First-principles data

formula; space group; case; theory; remark; result; measured
CaS; P6_3/mmc; uniaxially strained by +1% along [11-20]; DFT-LDA; -; computed smallest direct gap 2.590 eV; unstrained CaS (Fm-3m): smallest direct gap 5.3 eV
Mo3Ta; Immm; [010], [001] shear strain component = +4.5%; EAM (force field); without LO-TO splitting; highest zone-center phonon frequency 257 cm⁻¹; -
Cd2GeSiAs4; I-42m; -; DFT (PBEsol); -; formation energy 0.00 eV per atom; -
PtNa2I6; R-3; -; HLE16; -; computed smallest direct gap 1.258 eV; -
Pb3Bi2Te6; R-3m; -; rVV10; without LO-TO splitting; highest zone-center phonon frequency 127 cm⁻¹; -
ordered GaP0.25As0.5Sb0.25; R3m; -; DFT (PBEsol); -; lowest optical phonon at the zone centre (negative if imaginary) 40.63 cm⁻¹; -
La2InGe; P4/mmm; -; PET-MAD-S 1.6 (machine-learned potential); -; "elastic constant C44 12.57 GPa; Poisson's ratio (Hill average) 0.375; longitudinal speed of sound in a polycrystal 3.370 km/s; transverse speed of sound in a polycrystal 1.508 km/s; elastic Debye temperature 166.6 K"; -
InRh2Fe; P4/mmm; uniaxially strained by -4.5% along [100]; MACE-MPA-0 (machine-learned potential); without LO-TO splitting; highest zone-center phonon frequency 208 cm⁻¹; -